Calculated properties

[r²SCAN] Co2ZrSi (Fm-3m, cubic): D_calc = 7.44 g/cm^3, energy relative to competing phases = 93 meV per atom, crystal binding energy relative to isolated atoms = 5.49 eV/atom, total density of states (TDOS) at E_F = 0.18 per eV per atom